Relaxed structures from a DFT study of these cases:
- S on Si's site with added H near the interface of SiO2 on Si(001) (model 3)
- S on Si's site near the interface of SiO2 on Si(001) (model 3)

They can include metastable forms and reference structures, such as a clean host or a free molecule. Learned potentials proposed many of the starting structures, and made any amorphous part.

A periodic cell (H7O69SSi132, charge -1), relaxed in r2SCAN:
209
Lattice="10.8886 0 0 0 10.8886 0 0.5359 0.1607 30.0152" pbc="T T T"
O 8.327 2.67 0.244
O 2.816 8.155 0.151
Si 1.66 7.071 0.625
Si 3.931 9.28 0.641
Si 1.292 1.246 0.734
Si 4.397 4.095 0.656
Si 9.134 9.069 0.747
Si 7.247 1.54 0.786
Si 9.445 3.734 0.837
Si 7.457 7.34 0.774
Si 2.816 5.38 1.867
Si 5.58 8.169 1.945
Si 8.334 5.477 1.969
Si 0.086 8.175 1.971
Si 2.831 10.878 1.984
Si 5.676 2.742 2.061
Si 8.293 10.806 2.098
Si 0.048 2.575 2.184
Si 4.235 1.343 3.332
Si 1.495 4.038 3.331
Si 4.23 6.721 3.272
Si 6.996 4.117 3.403
Si 9.722 6.745 3.379
Si 1.458 9.518 3.357
Si 6.844 9.519 3.415
Si 9.634 1.214 3.52
Si 2.855 8.101 4.638
Si 2.864 2.687 4.693
Si 0.165 5.38 4.733
Si 5.564 5.414 4.715
Si 8.282 8.113 4.685
Si 8.298 2.68 4.753
Si 0.144 10.793 4.817
Si 5.532 10.88 4.762
Si 1.511 1.316 6.086
Si 6.927 1.328 6.106
Si 4.22 4.04 6.073
Si 9.694 4.008 6.09
Si 1.524 6.755 6.063
Si 6.937 6.756 6.073
Si 9.636 9.431 6.108
Si 4.178 9.464 6.059
Si 0.146 2.651 7.448
Si 5.57 2.684 7.434
Si 2.867 5.394 7.431
Si 8.314 5.374 7.407
Si 0.133 8.08 7.425
Si 5.556 8.107 7.405
Si 2.84 10.821 7.427
Si 8.287 10.824 7.436
Si 4.215 1.299 8.757
Si 9.662 1.285 8.8
Si 1.517 4.012 8.789
Si 6.952 4.031 8.782
Si 9.688 6.697 8.779
Si 4.211 6.76 8.805
Si 6.92 9.438 8.773
Si 1.476 9.457 8.79
Si 2.899 2.655 10.13
Si 8.303 2.653 10.133
Si 5.588 5.391 10.11
Si 11.053 5.356 10.126
Si 8.294 8.04 10.086
Si 5.531 10.8 10.071
Si 11.012 10.802 10.149
Si 2.831 8.116 10.163
Si 6.903 1.228 11.404
Si 9.631 9.387 11.444
Si 1.54 1.279 11.465
Si 4.265 4.034 11.49
Si 9.709 3.997 11.481
Si 1.512 6.693 11.526
Si 6.934 6.719 11.504
Si 4.185 9.519 11.503
Si 5.527 2.539 12.746
Si 8.226 10.733 12.715
Si 11.097 2.643 12.794
Si 8.341 5.359 12.796
Si 10.924 7.989 12.805
Si 5.583 8.156 12.785
Si 2.966 5.392 12.885
Si 2.842 10.858 12.91
Si 9.669 1.166 13.924
S 7.055 3.779 13.91
Si 1.415 9.349 14.112
Si 1.559 4.034 14.184
Si 4.324 6.845 14.22
Si 6.867 9.501 14.209
Si 4.175 1.401 14.343
Si 9.569 6.716 14.319
Si 8.423 2.516 15.279
Si 10.886 10.684 15.356
Si 11.065 5.371 15.53
Si 2.817 8.112 15.502
Si 8.209 8.189 15.631
Si 5.539 10.883 15.616
Si 3.047 3.02 15.73
H 6.77 5.195 15.733
Si 5.619 6.07 16.026
O 1.027 0.857 16.071
Si 10.002 3.618 16.624
Si 7.216 1.186 16.799
Si 1.706 6.554 16.881
Si 3.944 9.648 16.852
Si 9.348 9.78 16.859
Si 4.113 4.68 16.997
Si 0.753 2.018 17.163
O 2.268 2.625 17.187
Si 6.883 7.416 17.441
O 8.301 10.962 17.357
O 2.813 5.538 17.541
H 2.999 10.615 17.477
H 9.436 3.973 17.941
O 6.767 2.14 18.049
O 0.978 7.303 18.132
O 9.873 9.049 18.241
O 4.878 3.993 18.267
O 11.125 1.288 18.519
Si 5.319 8.75 18.473
Si 6.268 3.441 18.868
O 7.438 4.574 18.918
O 9.517 6.459 18.941
Si 10.537 7.731 18.924
Si 7.926 6.119 19.167
O 5.825 10.059 19.333
O 4.734 7.68 19.596
Si 10.889 1.302 20.111
O 5.907 3.005 20.375
O 10.981 8.172 20.421
O 9.308 1.275 20.53
O 0.694 2.651 20.644
O 0.65 10.82 20.707
O 7.741 6.386 20.776
Si 5.582 10.509 20.866
O 4.532 0.835 20.989
O 3.287 3.115 20.966
Si 4.564 7.74 21.207
Si 4.7 2.418 21.271
O 6.995 0.138 21.434
O 1.566 5.033 21.417
Si 10.877 9.486 21.357
Si 1.796 3.414 21.535
O 3.036 7.332 21.547
Si 8.57 0.338 21.643
O 9.297 9.779 21.611
O 4.961 9.245 21.68
O 5.512 6.703 22
Si 7.019 6.162 22.209
Si 2.312 6.128 22.348
O 7.013 4.6 22.666
O 5.164 2.661 22.803
O 0.73 9.212 22.758
O 1.569 2.845 23.029
O 8.76 1.005 23.097
O 3.445 5.288 23.143
O 1.309 6.748 23.445
O 7.713 7.015 23.399
Si 6.207 3.573 23.637
H 2.023 3.245 23.778
Si 0.652 8.132 23.953
O 10.017 7.817 24.313
Si 8.064 1.228 24.531
O 7.18 2.587 24.468
O 5.359 4.461 24.694
Si 3.901 5.148 24.678
Si 8.586 7.256 24.741
O 7.151 10.815 24.919
O 1.399 8.711 25.244
O 2.758 4.18 25.314
O 3.972 6.599 25.366
O 8.744 5.843 25.534
O 9.272 1.436 25.581
O 7.937 8.387 25.707
O 5.415 8.828 25.734
Si 6.854 9.571 25.934
H 2.852 10.661 25.92
O 0.736 2.677 26.153
Si 2.144 9.491 26.449
Si 4.508 7.676 26.454
Si 2.013 3.557 26.611
Si 10.138 2.24 26.677
O 9.351 3.627 26.998
Si 8.956 5.204 27.012
O 3.225 8.437 27.084
O 3.084 2.61 27.356
O 5.251 4.145 27.428
O 6.904 10.196 27.427
O 1.056 9.981 27.539
O 1.591 4.792 27.551
O 5.361 6.83 27.551
O 10.153 6.037 27.744
O 5.338 1.434 27.753
O 7.564 5.36 27.806
O 10.342 1.208 27.914
Si 4.538 2.81 28.034
Si 5.987 5.436 28.111
Si 6.124 0.224 28.512
Si 0.564 5.509 28.574
Si 11 10.766 28.595
O 9.897 9.729 29.181
O 1.383 6.691 29.302
O 5.082 10.165 29.309
H 7.704 7.263 29.355
O 7.195 0.919 29.488
O 4.396 3.102 29.617
O 10.918 4.397 29.606
H 2.353 2.335 29.747
O 5.752 5.337 29.714
O 0.951 0.304 29.9

A periodic cell (H7O69SSi132, charge -1), relaxed in r2SCAN:
209
Lattice="10.8886 0 0 0 10.8886 0 0.5359 0.1607 30.0152" pbc="T T T"
O 2.805 8.172 0.134
O 8.318 2.686 0.226
Si 4.375 4.101 0.635
Si 1.646 7.086 0.594
Si 3.924 9.295 0.612
Si 1.274 1.265 0.715
Si 7.438 7.359 0.74
Si 9.122 9.084 0.715
Si 7.237 1.555 0.759
Si 9.432 3.756 0.813
Si 2.798 5.395 1.845
Si 8.311 5.498 1.939
Si 0.071 8.189 1.944
Si 5.567 8.184 1.925
Si 2.822 0.01 1.956
Si 5.659 2.754 2.036
Si 8.282 10.823 2.074
Si 10.924 2.602 2.167
Si 4.212 6.737 3.249
Si 4.221 1.359 3.31
Si 1.478 4.062 3.317
Si 1.443 9.539 3.325
Si 6.97 4.14 3.371
Si 9.701 6.763 3.352
Si 6.832 9.537 3.392
Si 9.619 1.237 3.497
Si 2.835 8.121 4.615
Si 2.847 2.703 4.677
Si 8.27 2.707 4.726
Si 0.142 5.405 4.72
Si 5.544 5.431 4.704
Si 8.267 8.131 4.672
Si 5.519 10.897 4.745
Si 0.131 10.81 4.796
Si 1.502 6.782 6.047
Si 4.16 9.481 6.038
Si 1.495 1.333 6.069
Si 6.904 1.36 6.086
Si 9.654 4.037 6.068
Si 4.196 4.057 6.065
Si 6.92 6.776 6.06
Si 9.623 9.451 6.094
Si 5.55 2.705 7.44
Si 10.994 2.666 7.417
Si 2.83 5.414 7.427
Si 8.291 5.403 7.417
Si 5.537 8.131 7.398
Si 11.011 8.103 7.432
Si 2.824 10.835 7.425
Si 8.272 10.857 7.42
Si 6.896 9.489 8.75
Si 4.183 1.322 8.761
Si 9.658 1.294 8.8
Si 1.44 4.037 8.759
Si 6.934 4.051 8.791
Si 9.664 6.74 8.796
Si 4.192 6.776 8.792
Si 1.467 9.475 8.803
Si 2.788 2.667 10.091
Si 8.3 2.668 10.141
Si 5.565 5.416 10.13
Si 8.28 8.131 10.088
Si 5.525 10.834 10.1
Si 11.009 5.37 10.175
Si 2.821 8.122 10.184
Si 11.008 10.816 10.186
Si 6.931 1.248 11.432
Si 4.157 4.028 11.41
Si 1.506 1.3 11.521
Si 9.671 3.988 11.549
Si 6.941 6.791 11.468
Si 9.628 9.423 11.511
Si 4.188 9.521 11.524
Si 1.501 6.7 11.558
Si 5.506 2.62 12.658
Si 8.22 5.35 12.813
Si 5.609 8.184 12.821
Si 8.264 10.81 12.823
Si 11.062 2.64 12.895
Si 2.96 5.388 12.921
Si 10.907 7.969 12.873
Si 2.853 10.864 12.948
S 6.497 4.26 13.642
Si 9.6 1.28 14.142
Si 4.368 6.837 14.243
Si 1.427 9.339 14.158
Si 4.277 1.4 14.319
Si 1.57 4.024 14.25
Si 6.91 9.513 14.258
Si 9.551 6.627 14.381
Si 10.919 10.713 15.394
Si 8.43 2.73 15.512
Si 2.867 8.124 15.532
Si 3.149 2.981 15.714
H 6.98 5.266 15.721
Si 11.092 5.32 15.654
Si 8.273 8.188 15.669
Si 5.666 10.953 15.674
Si 5.756 6.046 16.008
O 1.115 0.859 16.063
Si 10.179 3.524 16.843
Si 4.027 9.683 16.832
Si 7.426 1.196 16.919
Si 1.803 6.525 16.916
Si 9.447 9.746 16.925
Si 4.249 4.633 16.95
Si 0.953 1.971 17.237
O 2.503 2.502 17.202
O 2.961 5.512 17.496
Si 6.943 7.408 17.476
H 3.08 10.617 17.5
O 8.358 10.837 17.499
O 6.886 2.023 18.241
O 5.009 3.917 18.204
H 9.757 3.911 18.209
O 1.115 7.201 18.236
O 10.032 8.979 18.259
Si 5.358 8.742 18.462
O 0.472 1.148 18.565
Si 6.371 3.401 18.898
O 7.534 4.545 18.921
O 9.601 6.425 18.982
Si 10.656 7.667 18.977
Si 8.007 6.091 19.176
O 5.863 10.044 19.329
O 4.724 7.69 19.58
Si 11 1.23 20.13
O 5.943 3.084 20.423
O 9.401 1.195 20.493
O 11.062 8.125 20.483
O 0.736 2.614 20.666
O 7.792 6.368 20.784
O 0.744 10.776 20.805
Si 5.636 10.501 20.855
O 4.615 0.849 20.985
O 3.323 3.099 20.981
Si 4.581 7.745 21.19
Si 4.75 2.431 21.282
O 1.603 5.016 21.422
Si 10.946 9.441 21.416
O 7.064 10.983 21.419
Si 1.832 3.395 21.544
Si 8.638 0.3 21.622
O 3.059 7.332 21.563
O 4.992 9.245 21.672
O 9.364 9.739 21.653
O 5.534 6.694 21.962
Si 7.037 6.16 22.196
Si 2.355 6.108 22.348
O 7.041 4.607 22.682
O 5.194 2.656 22.827
O 0.775 9.164 22.833
O 1.606 2.841 23.046
O 8.802 1.013 23.064
O 3.504 5.271 23.131
O 7.69 7.03 23.402
O 1.367 6.694 23.48
Si 6.241 3.573 23.645
H 2.074 3.248 23.782
Si 0.673 8.056 23.994
O 10.035 7.712 24.303
Si 8.104 1.225 24.496
O 7.227 2.589 24.466
O 5.396 4.455 24.716
Si 3.941 5.146 24.67
Si 8.579 7.234 24.734
O 7.188 10.814 24.89
O 2.787 4.194 25.312
O 1.361 8.609 25.332
O 4.004 6.602 25.355
O 8.681 5.82 25.538
O 9.308 1.417 25.558
O 7.982 8.397 25.702
O 5.454 8.826 25.707
H 2.819 10.615 25.847
Si 6.889 9.575 25.906
O 0.749 2.692 26.128
Si 4.548 7.68 26.433
Si 2.155 9.457 26.452
Si 10.159 2.236 26.649
Si 2.025 3.568 26.591
O 9.359 3.612 26.987
Si 8.945 5.183 27.003
O 3.278 8.447 27.084
O 3.082 2.61 27.345
O 5.25 4.149 27.427
O 6.917 10.207 27.402
O 1.6 4.795 27.543
O 5.404 6.834 27.531
O 1.114 9.985 27.575
O 5.337 1.44 27.736
O 10.151 6.032 27.71
O 7.578 5.322 27.845
O 10.374 1.21 27.893
Si 4.534 2.812 28.019
Si 5.996 5.435 28.105
Si 6.13 0.229 28.481
Si 0.561 5.519 28.544
Si 11.014 10.769 28.585
O 9.894 9.733 29.15
O 1.37 6.711 29.273
H 7.68 7.29 29.322
O 5.089 10.17 29.285
O 7.193 0.927 29.465
O 4.381 3.1 29.604
O 10.915 4.42 29.593
H 2.318 2.339 29.704
O 5.73 5.35 29.708
O 0.913 0.31 29.925

A periodic cell (H7O69SSi132, charge -1), relaxed in r2SCAN:
209
Lattice="10.8886 0 0 0 10.8886 0 0.5359 0.1607 30.0152" pbc="T T T"
O 2.828 8.178 0.144
O 8.338 2.691 0.235
Si 4.411 4.107 0.639
Si 1.672 7.09 0.608
Si 3.944 9.303 0.626
Si 1.301 1.272 0.717
Si 9.152 9.09 0.742
Si 7.261 1.555 0.769
Si 9.453 3.76 0.826
Si 7.467 7.366 0.761
Si 2.832 5.402 1.854
Si 5.592 8.196 1.938
Si 2.845 0.02 1.97
Si 8.344 5.506 1.957
Si 0.105 8.197 1.966
Si 5.692 2.763 2.052
Si 8.311 10.833 2.093
Si 0.061 2.605 2.174
Si 4.246 1.372 3.325
Si 1.506 4.071 3.324
Si 4.24 6.75 3.264
Si 1.473 9.551 3.347
Si 7.01 4.149 3.392
Si 9.732 6.774 3.372
Si 6.857 9.549 3.408
Si 9.648 1.249 3.515
Si 2.869 8.138 4.638
Si 2.877 2.721 4.692
Si 0.179 5.417 4.737
Si 5.582 5.449 4.715
Si 8.296 8.148 4.688
Si 5.548 0.025 4.763
Si 8.315 2.722 4.757
Si 0.162 10.83 4.816
Si 1.526 1.355 6.091
Si 6.935 1.377 6.104
Si 4.235 4.077 6.07
Si 9.706 4.053 6.103
Si 1.538 6.795 6.067
Si 6.951 6.797 6.08
Si 4.193 9.5 6.064
Si 9.648 9.474 6.108
Si 2.888 5.436 7.441
Si 8.32 5.416 7.43
Si 0.145 8.122 7.438
Si 5.575 8.157 7.428
Si 2.858 10.866 7.446
Si 8.3 10.878 7.442
Si 0.172 2.696 7.471
Si 5.585 2.73 7.451
Si 9.67 1.338 8.818
Si 4.226 1.355 8.786
Si 1.55 4.06 8.812
Si 6.961 4.071 8.813
Si 4.237 6.795 8.825
Si 9.691 6.754 8.798
Si 1.489 9.5 8.801
Si 6.93 9.515 8.79
Si 8.287 8.112 10.106
Si 5.557 10.885 10.138
Si 2.919 2.709 10.189
Si 8.326 2.716 10.181
Si 5.624 5.445 10.177
Si 11.057 5.389 10.152
Si 2.852 8.156 10.179
Si 11.026 10.851 10.171
Si 1.53 1.332 11.503
Si 6.924 1.331 11.496
Si 9.67 4.107 11.539
Si 1.52 6.739 11.53
Si 7.006 6.765 11.546
Si 9.645 9.433 11.468
Si 4.197 9.56 11.53
Si 4.308 4.073 11.568
Si 11.07 2.709 12.813
Si 10.939 8.026 12.838
Si 5.587 8.177 12.801
Si 8.227 10.764 12.775
Si 5.537 2.574 12.909
Si 8.223 5.313 12.926
Si 2.945 5.437 12.914
Si 2.811 10.871 12.948
Si 9.641 1.244 13.97
Si 1.377 9.395 14.146
Si 1.557 4.046 14.215
Si 4.274 6.913 14.241
Si 9.577 6.715 14.264
Si 6.877 9.49 14.251
Si 4.139 1.345 14.38
S 6.714 3.751 14.616
Si 10.847 10.729 15.383
Si 8.441 2.467 15.47
H 5.893 3.032 15.541
Si 11.061 5.395 15.541
Si 2.781 8.156 15.53
Si 8.255 8.157 15.63
Si 5.55 10.862 15.664
Si 3.052 2.996 15.751
Si 5.681 5.944 15.793
O 1.032 0.862 16.091
Si 10.059 3.636 16.696
Si 7.237 1.096 16.919
Si 4.175 4.695 16.914
Si 1.733 6.538 16.893
Si 3.974 9.607 16.895
Si 9.357 9.737 16.899
Si 0.789 2.016 17.198
O 2.309 2.603 17.222
Si 6.89 7.239 17.321
O 2.868 5.524 17.498
O 8.273 10.837 17.488
H 3.079 10.58 17.585
H 9.572 3.99 18.043
O 6.742 2.034 18.169
O 4.947 4.013 18.191
O 1.028 7.22 18.197
O 9.952 8.995 18.242
Si 5.377 8.616 18.433
O 11.151 1.26 18.536
Si 6.275 3.415 18.872
O 7.502 4.485 18.919
Si 10.575 7.674 18.95
O 9.531 6.424 18.964
Si 7.941 6.05 19.128
O 5.903 9.928 19.302
O 4.788 7.574 19.585
Si 10.885 1.261 20.12
O 5.852 3.076 20.387
O 9.298 1.214 20.51
O 10.999 8.124 20.452
O 0.653 2.615 20.683
O 7.694 6.347 20.73
O 0.654 10.785 20.721
Si 5.603 10.45 20.801
O 4.582 0.807 20.879
O 3.248 3.03 21.008
Si 4.57 7.697 21.183
Si 4.692 2.377 21.255
O 1.558 4.995 21.418
Si 10.888 9.449 21.369
O 6.997 10.964 21.424
O 3.039 7.288 21.513
Si 8.569 0.285 21.631
Si 1.765 3.374 21.563
O 4.927 9.221 21.627
O 9.307 9.732 21.627
O 5.513 6.699 22.037
Si 7.015 6.13 22.182
Si 2.316 6.096 22.329
O 6.999 4.569 22.647
O 5.176 2.584 22.792
O 0.746 9.193 22.774
O 8.763 0.977 23.075
O 1.521 2.842 23.069
O 3.453 5.257 23.125
O 1.333 6.724 23.441
O 7.751 6.973 23.36
Si 6.204 3.529 23.61
H 1.997 3.246 23.802
Si 0.668 8.101 23.955
O 10.036 7.78 24.319
Si 8.082 1.215 24.511
O 7.195 2.569 24.454
O 5.355 4.41 24.676
Si 3.915 5.131 24.656
Si 8.594 7.226 24.714
O 7.175 10.804 24.918
O 2.762 4.19 25.313
O 4.011 6.584 25.343
O 1.403 8.675 25.257
O 8.737 5.818 25.522
O 9.298 1.436 25.554
O 7.937 8.36 25.677
O 5.424 8.832 25.725
Si 6.872 9.557 25.919
H 2.866 10.633 25.904
O 0.755 2.681 26.16
Si 4.53 7.665 26.432
Si 2.161 9.466 26.443
Si 2.035 3.56 26.611
Si 10.154 2.236 26.659
O 9.363 3.617 26.996
Si 8.972 5.194 26.999
O 3.243 8.412 27.076
O 3.113 2.61 27.346
O 5.285 4.146 27.42
O 6.928 10.18 27.419
O 5.392 6.83 27.533
O 1.088 9.972 27.545
O 1.626 4.788 27.567
O 5.372 1.438 27.738
O 10.18 6.033 27.712
O 7.596 5.361 27.821
O 10.354 1.198 27.894
Si 4.567 2.812 28.019
Si 6.014 5.44 28.099
Si 6.153 0.224 28.493
Si 0.583 5.52 28.558
Si 11.023 10.768 28.581
O 9.918 9.736 29.177
O 1.388 6.713 29.291
H 7.715 7.295 29.342
O 5.1 10.179 29.296
O 7.219 0.92 29.477
O 4.422 3.103 29.605
O 10.928 4.422 29.601
H 2.358 2.365 29.73
O 5.764 5.351 29.704
O 0.963 0.325 29.89

A periodic cell (H7O69SSi132, charge -1), relaxed in r2SCAN:
209
Lattice="10.8886 0 0 0 10.8886 0 0.5359 0.1607 30.0152" pbc="T T T"
O 2.832 8.155 0.149
O 8.342 2.669 0.239
Si 4.412 4.094 0.638
Si 1.675 7.069 0.611
Si 3.947 9.281 0.627
Si 1.302 1.244 0.717
Si 9.15 9.068 0.731
Si 7.261 1.537 0.77
Si 9.459 3.736 0.826
Si 7.471 7.337 0.758
Si 2.833 5.379 1.856
Si 5.595 8.166 1.933
Si 5.689 2.74 2.049
Si 8.344 5.476 1.959
Si 0.102 8.173 1.961
Si 2.843 10.879 1.972
Si 8.309 10.806 2.087
Si 0.065 2.578 2.174
Si 4.249 1.341 3.321
Si 1.511 4.041 3.322
Si 4.245 6.72 3.262
Si 1.473 9.518 3.347
Si 7.01 4.112 3.395
Si 9.736 6.744 3.368
Si 6.86 9.516 3.402
Si 9.653 1.215 3.508
Si 2.87 8.101 4.636
Si 2.877 2.686 4.689
Si 0.181 5.382 4.731
Si 5.58 5.412 4.713
Si 8.297 8.113 4.682
Si 8.317 2.678 4.755
Si 0.16 10.794 4.813
Si 5.55 10.876 4.756
Si 1.527 1.317 6.084
Si 6.941 1.324 6.103
Si 4.232 4.038 6.071
Si 9.71 4.012 6.093
Si 1.54 6.756 6.065
Si 6.954 6.756 6.07
Si 9.65 9.432 6.105
Si 4.196 9.462 6.057
Si 5.587 2.68 7.438
Si 2.88 5.395 7.445
Si 8.326 5.375 7.418
Si 0.147 8.082 7.434
Si 5.574 8.106 7.416
Si 2.857 10.824 7.435
Si 0.171 2.654 7.463
Si 8.3 10.82 7.451
Si 4.232 1.305 8.77
Si 9.678 1.287 8.81
Si 1.541 4.013 8.817
Si 6.968 4.022 8.79
Si 9.695 6.706 8.792
Si 4.231 6.758 8.821
Si 6.929 9.439 8.794
Si 1.492 9.459 8.794
Si 5.613 5.378 10.147
Si 8.301 8.042 10.123
Si 5.551 10.815 10.114
Si 2.922 2.655 10.171
Si 8.316 2.656 10.159
Si 11.061 5.362 10.164
Si 2.849 8.121 10.18
Si 11.033 10.805 10.167
Si 1.553 1.282 11.489
Si 6.924 1.252 11.454
Si 4.294 4.031 11.55
Si 9.706 4.001 11.525
Si 1.535 6.702 11.546
Si 6.941 6.714 11.544
Si 9.647 9.393 11.466
Si 4.193 9.52 11.531
Si 0.233 2.654 12.822
Si 10.948 8.003 12.84
Si 5.568 8.134 12.811
Si 8.234 10.723 12.768
Si 5.606 2.568 12.859
Si 2.974 5.412 12.927
Si 8.346 5.357 12.894
Si 2.858 10.877 12.954
Si 9.672 1.203 13.943
S 7.077 3.864 14.092
Si 1.593 4.021 14.221
Si 1.391 9.393 14.153
Si 6.877 9.44 14.228
Si 4.302 6.872 14.286
Si 4.221 1.374 14.411
Si 9.606 6.74 14.377
Si 8.431 2.498 15.342
Si 10.859 10.725 15.395
Si 2.796 8.147 15.517
Si 11.111 5.367 15.563
Si 5.591 10.818 15.636
Si 8.244 8.206 15.677
Si 3.108 3.02 15.783
Si 5.785 5.913 15.79
O 1.048 0.88 16.07
H 5.921 2.459 16.312
Si 10.035 3.624 16.65
Si 7.016 1.381 16.827
Si 4.249 4.707 16.938
Si 1.767 6.557 16.9
Si 3.977 9.62 16.863
Si 9.275 9.892 16.904
Si 0.791 2.028 17.182
O 2.306 2.628 17.218
O 8.233 0.178 17.323
Si 6.867 7.283 17.349
O 2.932 5.577 17.502
H 3.074 10.62 17.502
H 9.481 3.996 17.966
O 0.994 7.311 18.125
O 4.986 4.05 18.247
O 9.881 9.108 18.239
O 6.902 2.066 18.351
Si 5.365 8.671 18.442
O 11.163 1.283 18.528
Si 6.328 3.457 18.931
Si 10.554 7.783 18.905
O 7.53 4.562 18.973
O 9.531 6.517 18.953
Si 7.948 6.127 19.155
O 5.877 9.993 19.294
O 4.783 7.633 19.601
Si 10.896 1.322 20.113
O 11.028 8.218 20.399
O 9.317 1.277 20.522
O 5.866 3.176 20.454
O 0.664 2.692 20.639
O 0.677 10.863 20.741
O 7.722 6.426 20.762
Si 5.608 10.515 20.796
O 4.598 0.878 20.888
O 3.252 3.083 21.031
Si 4.583 7.76 21.201
Si 4.702 2.444 21.28
O 7.011 0.118 21.412
O 1.574 5.06 21.402
Si 10.906 9.513 21.355
Si 1.761 3.437 21.546
O 3.054 7.349 21.543
Si 8.579 0.336 21.623
O 4.939 9.286 21.635
O 9.325 9.786 21.617
O 5.527 6.761 22.055
Si 7.028 6.184 22.201
Si 2.328 6.144 22.332
O 7.007 4.624 22.676
O 5.168 2.633 22.828
O 0.752 9.222 22.76
O 1.474 2.909 23.048
O 8.755 1.011 23.081
O 3.456 5.293 23.131
O 1.334 6.757 23.446
O 7.767 7.02 23.384
Si 6.21 3.576 23.63
H 1.97 3.281 23.784
Si 0.683 8.143 23.95
O 10.057 7.831 24.351
Si 8.07 1.238 24.514
O 7.197 2.604 24.471
O 5.362 4.458 24.699
Si 3.91 5.152 24.662
Si 8.616 7.262 24.731
O 7.16 10.825 24.92
O 1.444 8.729 25.235
O 2.763 4.189 25.308
O 3.98 6.598 25.367
O 8.762 5.848 25.532
O 9.282 1.438 25.569
O 7.95 8.387 25.699
O 5.429 8.83 25.728
Si 6.87 9.571 25.917
H 2.889 10.676 25.948
O 0.751 2.673 26.152
Si 4.525 7.676 26.443
Si 2.176 9.496 26.448
Si 2.028 3.557 26.598
Si 10.149 2.238 26.66
O 9.37 3.627 26.999
Si 8.972 5.203 27.001
O 3.249 8.439 27.092
O 3.1 2.611 27.348
O 5.273 4.143 27.426
O 6.92 10.187 27.421
O 5.38 6.831 27.545
O 1.082 9.978 27.543
O 1.609 4.784 27.553
O 5.355 1.433 27.747
O 10.166 6.035 27.746
O 7.585 5.359 27.808
O 10.352 1.204 27.903
Si 4.554 2.809 28.02
Si 6.006 5.438 28.098
Si 6.142 0.22 28.495
Si 0.579 5.507 28.563
Si 11.013 10.765 28.579
O 9.91 9.725 29.17
O 1.396 6.692 29.296
H 7.721 7.261 29.34
O 5.098 10.168 29.303
O 7.211 0.912 29.48
O 4.41 3.097 29.608
O 10.94 4.401 29.609
H 2.366 2.328 29.728
O 5.767 5.338 29.706
O 0.947 0.305 29.9
